Simulation summary

Experimentally, unstrained Mg2SnS4 (orthorhombic, Pnma) has a band gap of 2.05 eV (approximate). Within LDA, Mg₂SnS₄ in I-42m (+3.6% biaxial strain in the (100) plane) is found to have a calculated smallest direct gap of 2.032 eV.
SrPt₂O₆ in P-31m was studied in PET-OMat-S (machine-learned potential), where its bulk modulus equals 90 GPa.
Sc₃As₂Se in P6₃/mmc (+3% uniaxial strain along [0001]) was studied in PET-OMat-S (machine-learned potential), where its volume equals 21.1 Å³/atom.
FeCo₆Ga₃ in P2₁/m (-3% uniaxial strain along [100]) was studied in MACE-MPA-0 (machine-learned potential), where its volume equals 11.7 Å³/atom.
Within r²SCAN, BeMg2Zn2SeTe4 in Cm is found to have a formation energy of -0.76 eV/atom.
Within N12, In3Al2P3As2 in R3m (-2.4% biaxial strain in the (0001) plane) is found to have a calculated smallest direct gap of 0.713 eV.
Within PET-OMat-S (machine-learned potential), cesium hexachlorotantalate (CsTaCl₆) in C2/m (remark: without LO-TO splitting) is found to have a highest zone-center phonon of 363 cm-1.
TiWPd₂Si₂ in P2₁/m was studied in LDA, where its density of states within about 0.4 eV of the Fermi level equals 0.576 states/eV per atom.
Within HSE06, CdAsP in C2 (at 0.5 GPa) is found to have a density of states within about 0.2 eV of the Fermi level of 0.236 states/eV per atom.
Within r2SCAN+rVV10, V₃Se₂Te₄ in P-6m2 is found to have a largest spin moment on one atom of 1.331 μB.
Within r²SCAN, LaYScAlO₆ in R3 (-1% uniaxial strain along [11-20]) (remark: doubtful) is found to have a hole mass (harmonic mean over directions) of 1.829 m_e.
Within PBEsol, TlRbLi₂TeSe in Pm is found to have a volume of 27.3 Å³/atom.
CrTi2NbN4 in I-4m2 was studied in PBEsol+DMFT, where its largest lasting moment of a d shell in the paramagnet equals 2.459 μB and its largest instantaneous moment of a d shell equals 2.851 μB.
FePd₄Ni₄ in C2/m was studied in r²SCAN, where its magnetic moment equals 0.88 μB/atom.
Within HSE06, Ba₂SnTiO₆ in Fm-3m (-1.5% uniaxial strain along [110]) is found to have a calculated band gap of 4.61 eV.
AlAu₃O₆ in C2/m (+0.5% uniaxial strain along [010]) was studied in PBEsol, where its calculated smallest direct gap equals 1.022 eV.